When the Co₈Si(110) surface (space group I4/mmm) (20.8 Å thick film) is calculated with r²SCAN+rVV10, the workfunction is 4.48 eV.

We ran WC on the TaMn₂Ge(110) surface (space group Fm3̄m) (6.2 Å thick film) and found that its workfunction is 4.26 eV.

We ran HISS+SOC on a (100) thin film of BaPt₄Si₄ (ca. 13 Å thick, in the ordered crystal's own setting, outermost Pt sites occupied by Ir) (remark: doubtful) and found that its workfunction is 4.03 eV.

When the MgSnP(101̄1) surface (space group R3̄m) (7.6 Å thick film) is calculated with HSE06, the workfunction is 4.24 eV.

When the Ca₂Cu₂Ga(010) surface (space group C2/c) (8.3 Å thick film) is calculated with HSE06, the workfunction is 3.05 eV.

We ran r2SCAN on the Sc₃NiAu₂(101̄0) surface (space group P3̄m1) (12.1 Å thick film) and found that its workfunction is 3.38 eV.

When the Nb₂NiAl₃(101̄0) surface (space group P6₃/mmc) (13.3 Å thick film) is calculated with HSE06, the workfunction is 4.14 eV.

When an isolated sheet of NbTi₂Mo₂S₁₀ (space group Cm) (2 monolayers) is calculated with LDA, the workfunction is 6.42 eV.

When the Ti₃W₃Al₂(101̄0) surface (space group R32) (10.2 Å thick film) is calculated with BEEF-vdW, the workfunction is 4.17 eV.

We ran PBEsol on the (010) surface of ScNbP (space group Pnma) (5.3 Å film) and found that its workfunction is 3.61 eV.

When the (11-20) surface of Y3N2 (space group R-3m) (6.9 Å film) is calculated with GAM, the workfunction is 2.90 eV.

We ran HISS on the (100) surface of Zr2Sn (space group Pnma) (5.9 Å film) and found that its workfunction is 3.86 eV.

When a (100) thin film of CaSn₄Se₆ (ca. 9 Å thick, in the ordered crystal's own setting, outermost Se sites occupied by Te) is calculated with r2SCAN, the workfunction is 4.95 eV.

We ran r2SCAN on the YPo(101̄0) surface (space group Fm3̄m) (3.8 Å thick film) and found that its workfunction is 3.77 eV.

We ran PBEsol on the (11-20) surface of Ru2PtAg (space group R3m) (4.1 Å film) and found that its workfunction is 4.69 eV.

When the PdCuZnAl(110) surface (space group F4̄3m) (6.3 Å thick film) is calculated with r²SCAN+SOC (remark: doubtful: the k-mesh, or the interpolation on it, may be too coarse), the workfunction is 4.77 eV.